With rVV10, we obtain for Hf2Sn3S10 (P-3m1, No. 164) (remark: without LO-TO splitting) a highest-frequency Γ mode without LO–TO splitting of 337 cm⁻¹.

Calculations on vacancy-ordered double perovskite Cs2HfBr6 (on the lattice of Cs2HfCl6) with HSE06 (remark: without LO-TO splitting) yield a highest-frequency Γ mode without LO–TO splitting of 208 cm⁻¹.

Calculations on Sr2CP2ClBr (Cm) with r2SCAN (remark: without LO-TO splitting) yield a highest-frequency Γ mode without LO–TO splitting of 1303 cm⁻¹.

With PET-OMat-S (machine-learned potential), we obtain for hexagonal MnCoGe (+2.4% biaxial strain in the (10-10) plane) (remark: without LO-TO splitting) a highest-frequency Γ mode without LO–TO splitting of 283 cm⁻¹.

With PBEsol, we obtain for La2RhPd (P4/mmm, No. 123) (remark: without LO-TO splitting) a highest-frequency Γ mode without LO–TO splitting of 140 cm⁻¹.

Calculations on RbLiSnCl6 (P312) (+1.6% biaxial strain in the (0001) plane) with PET-OMat-S+D3(BJ) (machine-learned potential) (remark: without LO-TO splitting) yield a highest-frequency Γ mode without LO–TO splitting of 306 cm⁻¹.

Calculations on Mg2LaZn2 (I4/mmm, No. 139) (-3% biaxial strain in the (110) plane) with PBEsol (remark: without LO-TO splitting) yield a highest-frequency Γ mode without LO–TO splitting of 304 cm⁻¹.

Calculations on CuYGe (P63mc, No. 186) with r2SCAN (remark: doubtful; without LO-TO splitting) yield a highest-frequency Γ mode without LO–TO splitting of 241 cm⁻¹.